According to r2SCAN, the Sr-Pr-Sn compound SrPr4Sn15 (P4/mmm) (remark: 4f moments left out) has a net spin moment of 0.00 μB per atom. At the r2SCAN level, the Ni-Pt compound Ni7Pt3 (Pmm2) shows a D_calc of 13.58 g/cm3, an energy relative to competing phases of 70 meV per atom, a cohesive energy (E_coh) of 4.99 eV per atom and a density of states at the Fermi energy of 1.07 per eV per atom. According to r2SCAN, the iron cobalt germanide FeCoGe4 (I422) has a D_calc of 7.89 g/cm3, an energy relative to competing phases of 193 meV per atom, a cohesive energy (E_coh) of 4.04 eV per atom and a density of states at the Fermi energy of 0.44 per eV per atom. According to r²SCAN+rVV10, the titanium antimonide Ti5Sb3 (Pnma) has a formation energy of -0.58 eV per atom. At the r²SCAN+D4 level, CdGe15Si16S48 (P1) shows a mean atomic volume of 23.3 Å³ per atom. According to r2SCAN, sulvanite-type TaCu3Se4 has a D_calc of 6.27 g/cm3, an energy relative to competing phases of -90 meV per atom and a cohesive energy (E_coh) of 4.32 eV per atom. According to DD-r²SCANH with spin-orbit coupling, BaCa(CO3)2 (P321) has a calculated energy band gap of 8.45 eV. According to HSE06, K2SrSe2O8 (R-3m) has a calculated energy band gap of 6.09 eV. According to r2SCAN, the copper zinc gallium selenide CuZnGaSe3 (Cm) has a formation energy of -0.65 eV per atom. According to r2SCAN, the silver cadmium indium sulfide AgCdInS3 (Cc) (no spin) has a D_calc of 4.79 g/cm3 and a cohesive energy (E_coh) of 3.16 eV per atom. According to r2SCAN, the (011) surface of Mn5Ga (C2/m) has an E_surf of 1.60 J/m2. According to r2SCAN, the (11-20) surface of V5Si3B (P63/mcm) has an E_vac − EF of 4.68 eV. According to r2SCAN, the chromium palladium platinum telluride CrPd5PtTe2 (I4mm) has a D_calc of 10.45 g/cm3, an energy relative to competing phases of 123 meV per atom, a cohesive energy (E_coh) of 4.02 eV per atom and a density of states at the Fermi energy of 0.77 per eV per atom. At the r2SCAN level, the (31-1) surface plane of hafnium tantalum carbide Hf2Ta2C3 (C2/m) (remark: on (31−1), next to Ta) shows a H2 dissociation barrier relative to the adsorbed molecule at the r2SCAN level of 0.10 eV and a transition-state energy ETS for dissociative adsorption of H2 (r²SCAN) of -0.16 eV. According to the study of a defect (r²SCAN, along one configuration coordinate), substitutional Co on the Al site in strontium aluminum oxide Sr12Al14O33 (I-4) has a defect Huang-Rhys factor S of 32.9. According to HSEsol, CuYOSe (P4/nmm) has a mean atomic volume of 15.9 Å³ per atom. At the r2SCAN level, the (01-12) surface plane of Sc-Ni-Ir compound Sc2Ni3Ir (R-3m) (no spin) shows an E_surf of 2.10 J/m2. At the r²SCAN+rVV10 level, TaSe (R-3m) shows a mean atomic volume of 21.0 Å³ per atom. At the r²SCAN+rVV10 level, the (105) surface of Sc4TiCo5 (P4/mmm) shows an E_surf of 2.19 J/m2. At the r²SCAN+rVV10 level, cubic perovskite ZrBaO3 shows a DOS effective mass of electrons mde of 1.51 m0, a hole density-of-states effective mass of 6.68 m0, a minimum energy separation to the next conduction band for states near the CBM of 0.00 eV, a minimum directional electron effective mass of 0.55 m0, an effective electron mass mn* in the direction of largest mass of 0.55 m0 and an absolute CBM offset between spin channels of 0.00 eV. At the r2SCAN level, Zr4N (Cmce) shows a particle elongation (Gibbs–Wulff construction) of 1.04, a flatness of the minimum-surface-energy crystal shape of 1.09, a fraction of the Wulff shape covered by the predominant {hkl} family of 36 %, a weighted surface energy of the Wulff shape of 1.923 J/m2, a nanoparticle formation energy (size 5 nm) of -0.536 eV per atom and an equilibrium crystal shape (ECS) sphericity Ψ of 0.96. According to PBEsol, the Cu interstitial in niobium aluminum carbide Nb3AlC2 (P6_3/mmc) has an E_bind (single Cu interstitial) of -0.60 eV, a change in cell volume induced by one extra copper atom of 6.9 Å^3 and a change in total magnetic moment of the cell on adding one Cu atom of 0.00 Bohr magnetons. At the r2SCAN level, RuZn15O12S4 (Cm) shows a mean atomic volume of 13.5 Å³ per atom. According to r²SCAN+rVV10, the (100) surface plane of GaInCuLiTe4 (I-4) has an E_surf of 0.72 J/m2. At the r2SCAN level, Tl2O3 (P21/m) shows a net spin moment of 0.00 μB per atom. According to r2SCAN, the (100) surface plane of Mg-Ti-Ir compound Mg2TiIr3 (Cmmm) has an E_vac − EF of 4.55 eV. At the r²SCAN+rVV10 level, the (11-1) surface of Pt2Bi5 (C2/c) shows an E_vac − EF of 4.24 eV. At the r²SCAN+rVV10 level, the palladium telluride Pd2Te3 (R-3m) shows a formation energy of -0.34 eV per atom. According to HSE06, rhombohedral Zn2GeO4 has a smallest HSE06 direct gap between the first and second conduction bands near the band edge (up to 5 eV) of 2.78 eV. According to r2SCAN, Ba2Ir2Sn (C2/c) has a D_calc of 9.55 g/cm3, an energy relative to competing phases of 98 meV per atom, a cohesive energy (E_coh) of 4.77 eV per atom and a density of states at the Fermi energy of 0.21 per eV per atom. According to r2SCAN, the Li-Hf-Al compound LiHf2Al5 (Pbam) has an electrical resistivity of a square nanowire 8 nm wide at 300 K (r2SCAN) of 24.5 μΩ·cm. According to r²SCAN+rVV10, the (102) surface plane of chalcopyrite SnMgP2 has an E_surf of 0.94 J/m2.